Relaxed structures from a DFT study of gaseous MgCp(CF3); name: (cyclopentadienyl)(trifluoromethyl)magnesium

They can include metastable forms and fragments. An ion may have rearranged or come apart. Learned potentials proposed many of the starting structures.

The neutral form of MgCp(CF3) (6 C, 3 F, 5 H and 1 Mg atoms, singlet), relaxed in ωB97X-D3(BJ):
15
pbc="F F F"
Mg 0.2 -0.562 0.191
C 0.597 1.69 0.036
C -0.622 1.504 0.749
C -1.554 0.88 -0.127
C -0.912 0.68 -1.382
C 0.417 1.181 -1.281
H 1.498 2.169 0.421
H -0.817 1.816 1.777
H -2.589 0.629 0.11
H -1.368 0.249 -2.275
H 1.158 1.2 -2.082
F 1.987 -2.939 0.179
C 0.869 -2.484 0.839
F 1.203 -2.535 2.172
F -0.066 -3.479 0.673

The cation of MgCp(CF3) (6 C, 3 F, 5 H and 1 Mg atoms, charge +1, doublet), relaxed in ωB97X-D3(BJ):
15
pbc="F F F"
Mg 0.393 -0.654 -0.114
C -1.08 1.13 -0.901
C 0.138 1.754 -0.564
C 0.382 1.568 0.889
C -0.7 0.904 1.411
C -1.653 0.66 0.304
H -1.548 1.117 -1.886
H 0.788 2.313 -1.243
H 1.244 1.956 1.436
H -0.877 0.654 2.46
H -2.646 0.215 0.416
F 0.435 -3.555 -0.033
C 1.24 -2.553 -0.485
F 1.438 -2.786 -1.811
F 2.445 -2.723 0.121

The anion of MgCp(CF3) (6 C, 3 F, 5 H and 1 Mg atoms, charge -1, doublet), relaxed in ωB97X-D3(BJ):
15
pbc="F F F"
Mg 0.617 -0.155 1.094
C 0.454 2.024 -0.103
C -0.785 1.83 0.55
C -1.4 0.674 -0.008
C -0.544 0.168 -1.018
C 0.611 0.988 -1.067
H 1.179 2.81 0.117
H -1.185 2.441 1.361
H -2.366 0.254 0.281
H -0.715 -0.733 -1.61
H 1.463 0.854 -1.736
F 1.364 -2.673 -0.519
C 0.669 -2.354 0.648
F 1.228 -3.21 1.585
F -0.588 -2.918 0.424
